Simulation summary

When cubic Lu₂Sn₂O₇ (lutetium stannate) in Fd3̄m, #227 (temperature: 300) is calculated with HSE, the κph at 300 K along the most thermally conductive direction, from the BTE at the HSE06 level is 2.34 W m-1 K-1, the mean phonon thermal conductivity κph at 300 K for isotopically pure material (Boltzmann transport, HSE06) is 2.35 W m-1 K-1, the four-phonon scattering fraction for heat-carrying phonons at 300 K (BTE, HSE06) is 15.0 %, the cutoff MFP giving half of the total lattice thermal conductivity at 300 K by the BTE with the HSE06 hybrid functional is 21.8 nm, the lattice contribution to the a-axis thermal conductivity at 300 K (HSE06 + BTE) is 2.34 W m-1 K-1 and the κL along b at 300 K (BTE, HSE06) is 2.34 W m-1 K-1.

When SrCa2V2O8 in R-3 (temperature: 300) is calculated with HSE, the κph at 300 K along the most thermally conductive direction, from the BTE at the HSE06 level is 1.93 W m-1 K-1, the mean phonon thermal conductivity κph at 300 K for isotopically pure material (Boltzmann transport, HSE06) is 1.65 W m-1 K-1, the four-phonon scattering fraction for heat-carrying phonons at 300 K (BTE, HSE06) is 22.4 %, the cutoff MFP giving half of the total lattice thermal conductivity at 300 K by the BTE with the HSE06 hybrid functional is 2.3 nm, the lattice contribution to the a-axis thermal conductivity at 300 K (HSE06 + BTE) is 1.51 W m-1 K-1 and the κL along b at 300 K (BTE, HSE06) is 1.51 W m-1 K-1.

When SrCa2O3 in P-3m1 is calculated with HSE, the κph at 300 K along the most thermally conductive direction, from the BTE at the HSE06 level is 9.17 W m-1 K-1.

We ran HSE on trigonal Mg₆Se₅S in P31m, #157 (temperature: 300) and found that its κph at 300 K along the most thermally conductive direction, from the BTE at the HSE06 level is 14.47 W m-1 K-1, its mean phonon thermal conductivity κph at 300 K for isotopically pure material (Boltzmann transport, HSE06) is 13.89 W m-1 K-1, its four-phonon contribution to the total scattering rate of heat-carrying phonons at 300 K (HSE06) is 12.2 %, its cutoff MFP giving half of the total lattice thermal conductivity at 300 K by the BTE with the HSE06 hybrid functional is 122.4 nm, its lattice contribution to the a-axis thermal conductivity at 300 K (HSE06 + BTE) is 12.52 W m-1 K-1 and its κL along b at 300 K (BTE, HSE06) is 12.52 W m-1 K-1.